At the r2SCAN+rVV10//rev-vdW-DF2 level, the reaction Nb₂Br₁₀(cr) = Nb₂Br₁₀(g) (P1̄ phase, molecular solid, 1 formula unit in each primitive cell) (remark: the same calculation in rev-vdW-DF2 missed its lab check on differences between like compounds) shows a sublimation energy at 0 K without ZPE of 148.9 kJ/mol and an enthalpy of sublimation at 298 K of 144.0 kJ/mol.